ordered Ge1.5Si1.5N4 (P-6), neutral Va_N (next to 3 Si), 28-atom simulation cell, with respect to the elemental phases by DFT-LDA (remark: doubtful: it includes the strain energy of another functional's geometry) → defect formation energy 6.03 eV
ordered ZnS0.5Te0.5 (P3m1), neutral Va_Te (site 3 of 3), 36-atom simulation cell, with respect to the elemental phases by WC (remark: doubtful: it includes the strain energy of another functional's geometry) → defect formation energy 1.96 eV
Cs2Ge2Cl3Br3 (Cm), neutral Va_Cl (1-fold site), 30-atom simulation cell, with respect to the elemental phases by GGA-PBEsol → defect formation energy 2.93 eV
Lu3GaO6 (R-3), neutral Va_O (site 1 of 2), 40-atom simulation cell, with respect to the elemental phases by GGA-PBEsol → defect formation energy 5.81 eV
InAlSbAs (P3m1), neutral Al vacancy (next to 4 As), 36-atom cell, from the pure elements by PET-OMat-S (machine-learned potential) → defect formation energy 3.10 eV
HfWC (P3m1), neutral O_i, 27-atom simulation cell, with respect to the elemental phases by GGA-PBEsol → defect formation energy -2.76 eV
Th3Al2 (P4/mbm), neutral N interstitial, 30-atom cell, Th-rich by r2SCAN+SOC (remark: doubtful: it includes the strain energy of another functional's geometry) → defect formation energy -2.63 eV
Pb2ZrTiO6 (I4mm), neutral O vacancy (next to 1 Zr), 30-atom cell, from the pure elements by DFT-LDA (remark: doubtful: it includes the strain energy of another functional's geometry) → defect formation energy 5.60 eV